Computed values

Compound, Space group, Case, Theory, Remark, Result
Cd2Zn3S2Se3, Imm2, +0.5% biaxial strain in the (001) plane, DFT (PBEsol), doubtful, "average ε∞ 7.172; n_avg (long-wavelength limit, mean over directions) 2.678"
BaPbS2, No. 166, -, r2SCAN meta-GGA, -, "average ε∞ 6.648; n_avg (long-wavelength limit, mean over directions) 2.578; ne − no -0.159"